DFT results

We ran r2SCAN on C_i diffusion in Al3 Ru2 (space group I4/mmm, #139) (at the highest saddle for diffusion in three dimensions, C next to 1 Ru and 3 Al) and found that its shortest C-Ru distance is 1.82 Å, its shortest C-Al distance is 1.88 Å, its distance of C from the nearest ideal Ru site is 1.36 Å and its length of C's hop is 1.54 Å.